Computed values

| Compound | Space group | Case | Method | Result |
|---|---|---|---|---|
| InGaO<sub>3</sub> | R-3c | - | DFT-PBE | lattice constant a 5.390 Å; lattice parameter c 13.41 Å; mass per unit volume 6.869 g/cc; average nearest-neighbor distance 2.025 Å |
| W3Mo5N8 | C2/m | +1% uniaxial strain along [001] | DFT-PBEsol | density of electronic states g(E) within roughly 0.4 eV on either side of the Fermi level 0.444 states/eV per atom; strain energy 1.465 meV/atom; σ<sub>uniaxial</sub> (tensile > 0) 4.806 GPa |
| VTaC<sub>2</sub> | P4/mmm | - | PW91 | density of electronic states g(E) within roughly 0.2 eV on either side of the Fermi level 0.512 states/eV per atom; mean carrier speed at the Fermi energy 5.147 10⁵ m/s; G<sub>H</sub> 218.4 GPa; isotropic Young's modulus in the Voigt–Reuss–Hill (VRH) scheme 531.5 GPa; C<sub>11</sub> 602.8 GPa; C<sub>12</sub> 213.6 GPa |
| ZrHf<sub>2</sub>C<sub>2</sub>Si | P3m1 | - | DFT-PBEsol | density of electronic states g(E) within roughly 0.2 eV on either side of the Fermi level 0.261 states/eV per atom |